DFT results

L11 NiCu [R-3m, no. 166], (11-20)-oriented surface, 6.2 Å film; CHGNet 0.3.0 (machine-learned potential); surface energy per unit area 1.62 J/m2
orthorhombic TiWGe2Si2 [F222, no. 22], (110)-oriented surface, 8.2 Å film; DFT (PBEsol); surface energy per unit area 2.12 J/m2
tetragonal CaCo2As2 [I4/mmm, no. 139], (101)-oriented surface, 3.7 Å film; DFT (PBEsol); surface energy per unit area 1.19 J/m2
ZrSi3O8 [Cmmm], (010) surface, 9.5 Å film; rigid-ion Morse (force field); surface energy per unit area 1.96 J/m2